Y-Mo compound YMo5 (F-43m)
functional: r²SCAN
E_f: 0.27 eV atom⁻¹

Pb2TlSbO4 (Pmn21)
functional: r2SCAN+rVV10
E_f: -1.25 eV atom⁻¹